Crystal & Functional & Remark & BDE at 0 K [eV] \\
\hline
Cl atom loss from gaseous SiHCl₂Br to form SiHClBr & PBE0-D3(BJ)//ωB97X-D3(BJ) & not checked against measurements & 4.56 \\
the gas-phase dissociation MoCl4 → MoCl3 + Cl & PBE0-D3(BJ)//ωB97X-D3(BJ) & not checked against measurements & 3.42 \\
gas-phase dissociation BH(OEt) → BH + OEt & CCSD(T)//ωB97X-D3(BJ) & not checked against measurements; a structure keeps a stray imaginary mode & 4.99 \\
gas-phase dissociation Sb(OEt) → Sb + OEt & ωB97M-V//ωB97X-D3(BJ) & not checked against measurements; a structure keeps a stray imaginary mode & 2.45 \\
the gas-phase dissociation AlF3(C2H4) → AlF3 + C2H4 & ωB97M-V//ωB97X-D3(BJ) & not checked against measurements & 0.72 \\
gas-phase dissociation SiMe2(vinyl) → SiMe2 + C2H3 & ωB97M-V//ωB97X-D3(BJ) & not checked against measurements & 2.99 \\
gas-phase dissociation ZrPhCl3 → ZrPhCl2 + Cl & ωB97M-V//ωB97X-D3(BJ) & not checked against measurements & 5.07 \\
the gas-phase dissociation AlMe3(AsH3) → AlMe3 + AsH3 & r²SCAN-D4//ωB97X-D3(BJ) & not checked against measurements & 0.34 \\
the gas-phase dissociation LuO → Lu + O & PBE0-D3(BJ)//ωB97X-D3(BJ) & not checked against measurements; includes a large, rough spin-orbit shift; an atom's spin-orbit lowering may be too small & 6.71 \\
H atom loss from gaseous ZrHCl₃ to form ZrCl₃ & r²SCAN-D4//ωB97X-D3(BJ) & not checked against measurements & 2.85 \\
I atom loss from gaseous CCl₂I to form CCl₂ & PBE0-D3(BJ)//ωB97X-D3(BJ) & not checked against measurements & 1.88 \\
dissociation of gaseous LaH₂(OH) into LaH₂ and OH & CCSD(T)//ωB97X-D3(BJ) & not checked against measurements & 5.48 \\